Task: estimate the PBE0-D3(BJ)/SMD//B3LYP-D4 result for SiH2(GeH3)-H + NH2O⁻ (aqueous Si-H cleavage, SiGe cluster model) (associative attack at 1 molar etchant, with 3 more water molecules included explicitly) (remark: this method missed its lab check).
Answer: complexation free energy at 25 °C (reactant complex minus separated reactants) 29.4 kJ/mol, ΔG of the adduct intermediate with respect to the separate reactants at 25 °C 7.1 kJ/mol, Gibbs free energy of TS2 (Si–H bond cleavage with H transfer) relative to the separated reactants at 25 °C 69.0 kJ/mol and relative free energy of the product complex (PC) at 25 °C, with the sum of the isolated reactants set to zero -41.8 kJ/mol

Q: What does DLPNO-CCSD(T)/CBS//B3LYP-D4 plus ωB97M-V/SMD solvation give for Si–Sb bond rupture of SiH2(OH)–SbH2, a Si:Sb cluster model, by water-solvated NH2O⁻ (associative attack at 1 molar etchant, with 3 more water molecules included explicitly) (remark: this method missed its lab check)?
A: The complexation free energy at 25 °C (reactant complex minus separated reactants) is -22.4 kJ/mol, the first transition-state free energy referenced to the reactants at infinite separation (silicon–oxygen bond formation, 25 °C) is 18.2 kJ/mol, the G_rel of the 1st intermediate (adduct, T = 25 °C, referenced to separated reactants) is -32.4 kJ/mol, the free energy of the second transition state (Si–Sb bond breaking) relative to the isolated reactants at 25 °C is -21.6 kJ/mol, the Gibbs free energy change at 25 °C from the separated reactants to the second intermediate, with the bond broken and a new group bonded to the central atom is -48.2 kJ/mol and the free energy of the third activated complex (H transfer) relative to the sum of the individual reactant free energies at 25 °C is -17.6 kJ/mol.